At the r²SCAN level, ScZrTaO6 in P42nm, #102 (P = 20 GPa) shows a change in volume of -7.631 %.

According to SevenNet-0 (machine-learned potential), ZnSnO3 (zinc metastannate) in Amm2, #38 (remark: without LO-TO splitting) has a highest zone-center phonon of 695 cm-1.

According to r2SCAN+rVV10, ordered CoGa0.8Al0.2 in P4/mmm, #123 (under uniaxial strain of +0.75% in the [110] direction) has an energy relative to the unstrained cell of 0.612 meV/atom and a uniaxial stress, positive in tension of 2.118 GPa.

At the LDA (VWN) level, SrBi2S4 in R-3m, #166 (with the lattice vectors of CaBi2S4) shows a calculated smallest direct gap of 0.902 eV.

At the r²SCAN level, Rb2CaMgSb2 in P-4m2, #115 shows a shear modulus (Hill average) of 12.13 GPa, a Young's modulus (Hill average) of 30.65 GPa, an elastic constant C11 of 45.05 GPa, an elastic constant C12 of 9.57 GPa and an elastic constant C13 of 13.29 GPa.

According to vdW-DF2, TiFe2Al in P4/mmm, #123 has a lowest optical phonon at the zone centre (negative if imaginary) of 179.6 cm⁻¹.

According to rigid-ion Morse (force field), ordered Sn0.5Si0.5O2 in P312, #149 (+3% (0001) biaxial strain, out-of-plane dimension fixed) has an energy relative to the unstrained cell of 16.31 meV/atom and a mean in-plane stress, positive in tension of 3.988 GPa.

At the MACE-MPA-0 (machine-learned potential) level, Sr2HfPtO6 in C2/m, #12 shows a lowest optical phonon at the zone centre (negative if imaginary) of 66.01 cm⁻¹.

At the r2SCAN+D3(BJ) level, C10H4N2S2 in P-1, #2 shows a lowest optical phonon at the zone centre (negative if imaginary) of 58.54 cm⁻¹.

At the PBEsol level, CdAl2O4 (cadmium aluminate) in P21/m, #11 (+2% biaxial strain parallel to (001)) shows a hole mass (harmonic mean over directions) of 1.986 m_e, an energy relative to the unstrained cell of 4.252 meV/atom and a mean in-plane stress, positive in tension of 4.405 GPa.

According to MACE-MPA-0 (machine-learned potential), B4N2PAs in P3m1, #156 has an elastic constant C44 of 87.45 GPa, a Poisson's ratio (Hill average) of 0.302, a Vickers hardness (empirical estimate) of 13.22 GPa, a longitudinal speed of sound in a polycrystal of 8.922 km/s, a transverse speed of sound in a polycrystal of 4.754 km/s and an elastic Debye temperature of 746.9 K.

At the r²SCAN level, Hf2Rh2Zn in Immm (on the lattice of Hf2Co2Zn) shows a density of states within about 0.2 eV of the Fermi level of 0.702 states/eV per atom.